Calculated properties

GaN, cobalt atom occupying a gallium lattice site, charge +1, spin 5/2, about C3v symmetry, nucleus: Ga with 4 N at 1.93 to 1.99 Å, 3.19 Å from the atom with the most spin, mean of 3 alike by PBEsol on HSE06 geometries → e²qQ/h for ⁶⁹Ga 14.0 MHz, spin-up minus spin-down electron count in the atom's Voronoi cell 0.016 electrons
beta-Ga2O3 [C2/m], Ge on Ga's site next to N on O's site, charge +1, spin 1/2, on the Ga site with 4 O at a mean 1.84 Å and the O site with 3 Ga at a mean 1.87 Å, about C1 symmetry, nucleus: Ga with 4 O at 1.83 to 1.86 Å, 3.42 Å from the atom with the most spin by DD-PBE0 on HSE06 geometries (remark: the sign means little, as η is near 1) → e²qQ/h for ⁶⁹Ga -16.4 MHz